First-principles data

Crystal & Space group & Case & Method & Density of states N(E) averaged over approximately E$_{F}$ ± 0.4 eV [states/eV per atom] & DOS spin polarization near E$_{F}$ [%] & net μ$_{spin}$ per cell [μ_B] & Maximum atom-resolved spin moment [μ_B] \\
\hline
Ta3AlC2 & P63/mmc & Fe substituting for Al, 16.7% Fe & DFT (PBE) & 0.312 & -9.47 & 3.57 & 2.879 \\